InAl3P4 (P-43m), Ru on Al's site, an ordered alloy / r²SCAN / d_min(Ru–P), q = +1 2.29 Å / displacement of Ru from the lattice site in charge state +1 0.01 Å / d_min(Ru–P), q = 0 2.31 Å / displacement of Ru from the lattice site in charge state 0 0.03 Å